First-principles data

With PBEsol+SOC, we obtain for hexagonal CePt2Zn3 (space group #191) (-3% biaxial strain in the (0001) plane, other dimensions held) a net magnetic moment μ of 0.01 Bohr magnetons per atom.

Calculations on CsZnCoH6 (space group P312) (at 3 GPa) with vdW-DF3-opt1 yield an atomic volume of 11.0 Å³/atom.

With PBEsol, we obtain for Fe2Pt2PdNi (space group P4mm) an atomic volume of 13.1 Å³/atom.

Calculations on CrRuFe2P4 (space group Pm) with r²SCAN yield a formation energy from the elements of -0.47 eV atom⁻¹.

With PBEsol, we obtain for tetragonal NbVF6 (space group #139) a formation energy from the elements of -2.79 eV atom⁻¹.

Calculations on tetragonal Ag2MnSiSe4 (space group #82) with PBEsol yield a formation energy from the elements of -0.24 eV atom⁻¹.

Calculations on Co4Ga3Pb (space group R-3m) with PBEsol+DMFT yield a largest paramagnetic-state d-shell local moment at long times of 0.254 μ_B, a maximum instantaneous local moment of a d shell of 1.391 μ_B and a quasiparticle mass enhancement of 1.505.

With HSE06, we obtain for hexagonal Sr2AuZn2Sb3 (space group #194) (at 0.5 GPa) a computed bandgap energy of 0.00 eV.